RPBE on rescaled r2SCAN geometries run on Ru in P63/mmc, W-C pair (W on Ru's site and interstitial C), 96-site supercell (remark: not checked against measurements; may not be converged with the k-mesh; only an order of magnitude, with no vibrational entropy) finished: log10 of the equilibrium association constant K = [XY]/([X][Y]) in dilute solution at 100 °C (pair and free-solute concentrations per host atom) = 2.6, log10 of the equilibrium association constant K = [XY]/([X][Y]) in dilute solution at 400 °C (pair and free-solute concentrations per host atom) = 1.9